{"formula": "reaction Ru(Me-amd)(CO)2* → Ru(Me-amd)(CO)* + CO* on Ru(10-11)", "case": "Me-amd: N,N'-dimethylacetamidinate", "xc": "RPBE//rev-vdW-DF2", "remark": "this method puts whole depositions too far uphill; close to its periodic image, so may depend on the cell's size", "reaction energy (each species adsorbed separately) [eV]": 0.03}
{"formula": "bare Mo(110)", "case": "reaction Ru(tmm)(CO)3 → Ru(tmm)(CO)2* + CO* (Ru(tmm)(CO)3 = tricarbonyl(trimethylenemethane)ruthenium) at a full inhibitor layer of bis(dimethylamino)dimethylsilane (bound by SiMe2(NMe2)2 → SiC6H17N2* + ½ H2; 2.0 per nm²), 1.54 nm² cell", "xc": "r2SCAN+rVV10", "remark": "not checked against measurements; the inhibitors move aside, over an unknown barrier", "reaction energy (from the separated reactants to the adsorbed products) [eV]": -2.87}